First-principles data

When the initial uptake of tricarbonyl(trimethylenemethane)ruthenium after the inhibitor thiophene (100 Pa; a layer with a one-molecule gap in each cell wherever it stays) on TiN(100) (bare) vs. a-Si₃N₄ (NH₂: 4.3 nm⁻², NH: 4.3 nm⁻²) (P_prec = 10 Pa) is calculated with transition-state theory on rev-vdW-DF2//r²SCAN+rVV10 (no better than guessing on published processes) (remark: this method missed its lab check on sticking probabilities; first steps on ideal surfaces, not a film's selectivity; one patch of a glass that a learned potential made; the limits are for a further step that takes 1 s or no time; the slab has a lower form; this approach missed its lab check on selectivity), the lower bound on log₁₀(r_TiN(100)/r_Si₃N₄) at 150 °C is 3.8, the lower bound on log₁₀(r_TiN(100)/r_Si₃N₄) at 250 °C is 0.6, the lower bound on log₁₀(r_TiN(100)/r_Si₃N₄) at 350 °C is -1.6, the upper limit of lg(R_TiN(100)/R_Si₃N₄) at T = 150 °C is 13.7, the upper limit of lg(R_TiN(100)/R_Si₃N₄) at T = 250 °C is 12.0 and the upper limit of lg(R_TiN(100)/R_Si₃N₄) at T = 350 °C is 9.7.